Within r²SCAN, the Ba-Mg-Cu-Sn compound Ba2MgCu3Sn4 (space group #115) is found to have a ΔE_f of -0.39 eV atom⁻¹.

cesium magnesium tin arsenide (Cs2Mg3SnAs4) (space group #8) was studied in r2SCAN+rVV10, where its ΔE_f equals -0.70 eV atom⁻¹.

the Zr-Ir-Zn compound Zr11Ir4Zn9 (space group #65) was studied in r²SCAN, where its ΔE_f equals -0.53 eV atom⁻¹.

the Pd-Cu-Zn compound PdCu2Zn2 (space group #71) was studied in r²SCAN, where its ΔE_f equals -0.20 eV atom⁻¹.